First-principles data

compound	space group	experiment	method	result
MgTi3N4	R-3m	-	DFT-r2SCAN	G 183.3 GPa; E 443 GPa
FrUTaO6	Pnma	-	DFT-r2SCAN	G 51 GPa; E 128 GPa
Co4BeGaSi2	P4/mmm	-	DFT-r2SCAN	G 120.5 GPa
AgAlS2	R-3m	-	r2SCAN+rVV10	G 21.2 GPa; E 58.4 GPa
Nb6GeSb	Pm-3	-	DFT-r2SCAN	G 68 GPa; E 182 GPa
Y2O3	R-3c	Y2O3 (Ia-3): shear modulus = 69.6 GPa (ceramic, 298 K, extrapolated to zero porosity), Young's modulus = 170 GPa (ceramic)	DFT-r2SCAN	G 67 GPa; E 174 GPa
MgRu4Si3	P4/mmm	-	DFT-r2SCAN	G 124.1 GPa; E 318 GPa
K2TiO2F2	P2_1/m	-	r2SCAN+rVV10	G 32.6 GPa; E 84.5 GPa
Li9Nb3Cd2	P4/mmm	-	DFT-PBEsol	G 17 GPa; E 44 GPa
URe3C	Pm-3m	-	DFT-r2SCAN	G 146 GPa; E 378 GPa
HgBeF4	I4_1/a	-	DFT-r2SCAN	G 28 GPa; E 78 GPa
CdCo2O4	Fd-3m	-	r2SCAN+U	G 62 GPa; E 169 GPa